Computed values

GGA-PBE run on fluorite-type NiSi2(111), 12.5 Å film (remark: doubtful: it includes the strain energy of another functional's geometry) finished: γ_surf = 1.08 J m⁻²
GGA-PBE run on Sc5InN6(100) (No. 12), 20.5 Å film finished: γ_surf = 1.17 J m⁻²
DFT-LDA run on anti-CdI2-type Ti2O (P-3m1), (10-10) surface, 12.9 Å film (remark: doubtful: it includes the strain energy of another functional's geometry) finished: γ_surf = 3.01 J m⁻²
GGA-PBE run on Na2ClF(110) (No. 123), 5.3 Å film finished: γ_surf = 0.08 J m⁻²